Compound, Case, Method, Nearest N neighbor distance of the Cu solute [angstrom], Nearest Ti neighbor distance of the Cu solute [angstrom], Q_Bader(Cu solute) [e], Voronoi volume of the Cu solute [Å^3]
interstitial Cu at the Σ3 (111)[1-10] symmetric tilt grain boundary in rock-salt TiN, "most stable site, one solute atom per 0.70 nm²", DFT (r2SCAN), 1.91, 2.20, 0.48, 7.5